Calculated properties

SnGe in P63/mmc by PBE => volume per atom 25.0 Å³ per atom
AgAl3 in Pm-3m by EAM (force field) => modulus of rigidity (Hill average) 27.50 GPa, polycrystalline Young's modulus (Hill) 75.33 GPa, elastic tensor component C11 123.9 GPa, elastic tensor component C12 82.30 GPa, elastic tensor component C44 33.16 GPa, ν (Hill average) 0.369
CsAu3Se2 in P-3m1, using the CsAu3S2 cell parameters by MACE-MPA-0 (machine-learned potential) => elastic tensor component C44 4.91 GPa, ν (Hill average) 0.314, polycrystalline longitudinal sound velocity 1.272 km/s, shear sound speed (polycrystalline) 0.663 km/s, Debye temperature (elastic) 68.22 K
Zr2Al3C4 in P63/mmc, -2% strain applied along the [11-20] axis by MACE-MPA-0 (machine-learned potential) => volume per atom 12.0 Å³ per atom
InGaAlN3 in P3m1 by PW91 (remark: doubtful) => hole eff. mass (directional harmonic avg.) 0.358 m0
Ca5OS4 in I4/mmm by SCAN (remark: doubtful: it includes the strain energy of another functional's geometry) => formation energy -2.51 eV/atom
L1₂-ordered AgPt3, -4.5% axial strain along [001] at fixed cross-section by r2SCAN => calculated bandgap energy 0.00 eV
BN in Fmm2 by LDA (remark: doubtful: it includes the strain energy of another functional's geometry) => formation energy -1.54 eV/atom; vs experiment: BN (hexagonal (graphite-like), P63/mmc): formation enthalpy -254 kJ/mol
Hf2SnS3Se3, 2D sheet, -1.5% in-plane biaxial strain by HSE06@PBE => CBM depth below vacuum 5.08 eV
fluorite-type PtIn2, using the PtSn2 cell parameters by r2SCAN => DOS within ~0.2 eV of EF 0.377 states/eV per atom, mean Fermi velocity ⟨vF⟩ 11.56 10⁵ m/s
Sn4S7Se in Pm, -3% strain applied along the [100] axis by PBE+D3(BJ) => electron band mass 0.33 m0
Cu4InGa3O8 in P-3m1 by PBEsol => unit-cell parameter a 3.052 Å, c 23.01 Å, D_calc 6.316 g/cm3, mean nearest-neighbour distance 1.891 Å